At the HSE06 level, Hf$_6$HgBiPb [P$\bar{6}$, #174] shows an average volume per atom of 22.6 Å³/atom.
According to PET-OMat-S (machine-learned potential), Mo6C2AsP [Amm2] has an average volume per atom of 13.4 Å³/atom.
At the GFN1-xTB (tight binding) level, B$_8$As$_3$P$_5$ [Cm, #8] shows an average volume per atom of 12.4 Å³/atom.
According to r2SCAN, Mg3Au2Zn4 [C2/m] has an average volume per atom of 17.6 Å³/atom.
According to r2SCAN, CsRb2MgBr5 [Immm] has an average volume per atom of 37.3 Å³/atom.
At the PBEsol level, YRuO4 [P21/c] shows an average volume per atom of 11.7 Å³/atom.
According to PBEsol, Co$_4$PdNi$_3$ [C2/m, #12] has an average volume per atom of 11.0 Å³/atom.
According to r2SCAN, Ta$_4$SiSe$_8$ [F$\bar{4}$3m, #216] has an average volume per atom of 21.6 Å³/atom.
At the PET-OMat-S (machine-learned potential) level, BaAs [P$\bar{1}$, #2] shows an average volume per atom of 34.4 Å³/atom.
According to BEEF-vdW, MnZnGa$_4$O$_8$ [F$\bar{4}$3m, #216] has an average volume per atom of 11.1 Å³/atom.
According to MACE-MPA-0 (machine-learned potential), La4SnPbO10 [P2/m] has an average volume per atom of 14.1 Å³/atom.
According to r2SCAN, Co$_4$Pd [P$\bar{3}$m1, #164] has an average volume per atom of 11.7 Å³/atom.
At the r2SCAN level, ordered Cs$_{0.4}$Li$_{0.6}$At [C2/m, #12] shows an average volume per atom of 42.8 Å³/atom.
At the SevenNet-l3i5 (machine-learned potential) level, BaSrW$_2$O$_8$ [I$\bar{4}$m2, #119] shows an average volume per atom of 19.0 Å³/atom.
According to MACE-MPA-0 (machine-learned potential), Y$_5$NiTe$_4$ [I4/m, #87] has an average volume per atom of 28.4 Å³/atom.
According to r²SCAN+D3(BJ), monoclinic Al1 S3 Se1 Ta1 [C2/m] has an average volume per atom of 20.9 Å³/atom.